Simulation summary

DFT-PBEsol run on Sn₂LiNa₃O₆ [P1] finished: formation enthalpy = -1.72 eV/atom
DFT-PBEsol run on GaHBr [Immm] finished: formation enthalpy = -0.36 eV/atom
hybrid DFT (HSE06) run on In₂AgNaSe₃Te [P1] finished: formation enthalpy = -0.69 eV/atom
hybrid DFT (HSE06) run on NbCr3C4 [Pm-3m] finished: formation enthalpy = 0.07 eV/atom
r2SCAN+D3(BJ) run on NbVMo2Se8 [Pmm2] finished: formation enthalpy = -0.80 eV/atom
hybrid DFT (HSE06) run on Mo₂Hf₂C₃N [Pmmm] finished: formation enthalpy = -0.57 eV/atom
PET-MAD-S 1.6 (machine-learned potential) run on Cu₂Y₂Mg₂As₃P [Cm] finished: formation enthalpy = -1.01 eV/atom
DFT (r2SCAN) run on SnCu₆TeSe₄S₄ [Imm2] finished: formation enthalpy = -0.17 eV/atom
MACE-MPA-0 (machine-learned potential) run on beta-niobium subcarbide [P3̄1m] finished: formation enthalpy = -0.51 eV/atom; vs measured: Nb2C (phase not stated): formation enthalpy = -45.4 kcal/mol, or -0.656 eV/atom (298 K)
PET-OMat-S (machine-learned potential) run on AgHfSc₂ [P4/mmm] finished: formation enthalpy = -0.13 eV/atom
optB88-vdW run on CdAu₂SiTe₄ [I4̄2m] (remark: doubtful: it includes the strain energy of another functional's geometry) finished: formation enthalpy = -0.06 eV/atom
hybrid DFT (HSE06) run on PbSn₂S₂I₂ [C2/m] finished: formation enthalpy = -0.54 eV/atom
rVV10 run on SnTaS₃Te [P3m1] finished: formation enthalpy = -0.58 eV/atom
r2SCAN+rVV10 run on AlNiPdTi [F4̄3m] finished: formation enthalpy = -0.67 eV/atom
r2SCAN-L run on Zr2NbPd [P4/mmm] finished: formation enthalpy = -0.31 eV/atom
DFT (r2SCAN) run on ordered Ga₀.₈Al₀.₂N [I4̄m2] finished: formation enthalpy = -0.84 eV/atom